Computed values

We ran rev-vdW-DF2 on Ti3AlC2 [P63/mmc] and found that its longitudinal speed of sound is 8.87 km/s, its transverse speed of sound is 5.52 km/s and its Debye temperature is 777 K. Experiment gives it a longitudinal speed of sound of 8.88 km/s (312 MAX phase), a transverse speed of sound of 5440 m/s (312 MAX phase) and a Debye temperature of 758 K (312 MAX phase, from elastic constants).
When w-InN is calculated with LDA, the longitudinal speed of sound is 5.59 km/s, the transverse speed of sound is 2.83 km/s and the Debye temperature is 382 K. In experiments on InN (P63mc), the Debye temperature is 660 K (298 K).